DFT results

LDA gives In4N3P (Cm) an energy of formation of -0.1 eV/atom.
LDA gives Ir2TiCaGe (I-4m2) an energy of formation of -0.7 eV/atom.